formula & space group & functional & result \\
\hline
tetragonal Mg$_{4}$AgZn & I422, tetragonal & r2SCAN & Ag-4d N(E$_{F}$) per eV per Ag atom 0.029; Zn-3d N(E$_{F}$) per eV per Zn atom 0.005 \\
Sc2Zn3Al3 & Pm & r2SCAN & Sc-3d N(E$_{F}$) per eV per Sc atom 0.74; Zn-3d N(E$_{F}$) per eV per Zn atom 0.017; Al-3p N(E$_{F}$) per eV per Al atom 0.34 \\
rhombohedral Ca$_{4}$Au$_{3}$ & R$\bar{3}$m, rhombohedral & r2SCAN & Ca-3d N(E$_{F}$) per eV per Ca atom 0.86; Au-5d N(E$_{F}$) per eV per Au atom 0.040 \\
orthorhombic Ca$_{2}$Au$_{3}$Al$_{4}$Ge$_{2}$ & Cmmm, orthorhombic & r2SCAN & Ca-3d N(E$_{F}$) per eV per Ca atom 0.30; Au-5d N(E$_{F}$) per eV per Au atom 0.062; Al-3p N(E$_{F}$) per eV per Al atom 0.31; Ge-4s N(E$_{F}$) per eV per Ge atom 0.043; Ge-4p N(E$_{F}$) per eV per Ge atom 0.29 \\
rhombohedral UCo$_{5}$ & R$\bar{3}$m, rhombohedral & r2SCAN & U-6d N(E$_{F}$) per eV per U atom 0.33; U-5f N(E$_{F}$) per eV per U atom 0.79; Co-3d N(E$_{F}$) per eV per Co atom 0.70 \\
monoclinic La$_{4}$PdTe$_{3}$ & P2/c, monoclinic & r²SCAN+rVV10 & La-5d N(E$_{F}$) per eV per La atom 0.86; La-4f N(E$_{F}$) per eV per La atom 0.093; Pd-4d N(E$_{F}$) per eV per Pd atom 0.082; Te-5s N(E$_{F}$) per eV per Te atom 0.005; Te-5p N(E$_{F}$) per eV per Te atom 0.062 \\
orthorhombic Ba$_{2}$HgF$_{8}$ & Immm, orthorhombic & r2SCAN & Ba-5d N(E$_{F}$) per eV per Ba atom 0.013; Hg-5d N(E$_{F}$) per eV per Hg atom 1.29; F-2p N(E$_{F}$) per eV per F atom 0.60 \\
monoclinic Ti$_{2}$Nb$_{2}$In & C2/m, monoclinic & r2SCAN & Ti-3d N(E$_{F}$) per eV per Ti atom 0.97; Nb-4d N(E$_{F}$) per eV per Nb atom 0.77; In-5s N(E$_{F}$) per eV per In atom 0.016; In-5p N(E$_{F}$) per eV per In atom 0.19 \\
RhS4 & P21/c & r²SCAN+rVV10 & Rh-4d N(E$_{F}$) per eV per Rh atom 0.48; S-3p N(E$_{F}$) per eV per S atom 0.56 \\
Mg2In3Bi2 & C2/m & r²SCAN+rVV10 & In-5s N(E$_{F}$) per eV per In atom 0.11; In-5p N(E$_{F}$) per eV per In atom 0.29; Bi-6s N(E$_{F}$) per eV per Bi atom 0.040; Bi-6p N(E$_{F}$) per eV per Bi atom 0.37 \\
Sr3Sn4 & Cmcm & r2SCAN & Sr-4d N(E$_{F}$) per eV per Sr atom 0.34; Sn-5s N(E$_{F}$) per eV per Sn atom 0.074; Sn-5p N(E$_{F}$) per eV per Sn atom 0.39 \\
orthorhombic LaMo$_{2}$B$_{6}$ & Immm, orthorhombic & r2SCAN & La-5d N(E$_{F}$) per eV per La atom 0.16; La-4f N(E$_{F}$) per eV per La atom 0.19; Mo-4d N(E$_{F}$) per eV per Mo atom 0.77; B-2p N(E$_{F}$) per eV per B atom 0.14 \\